Q: What does harmonic transition-state theory on r2SCAN+rVV10//rev-vdW-DF2 give for the reaction Rh(cod)(Cp)* + O* → Rh(cyclo[CCH2CH2CHCHCH2CH2CH])(Cp)* + OH* on Rh(100) (cod: 1,5-cyclooctadiene) (remark: the same calculation in rev-vdW-DF2 missed its lab check on barriers)?
A: The log10 k_fwd (s⁻¹ per site, unit coverages) at 200 °C is -3.4, the log10 k_fwd (s⁻¹ per site, unit coverages) at 300 °C is -0.6 and the log10 k_fwd (s⁻¹ per site, unit coverages) at 400 °C is 1.4.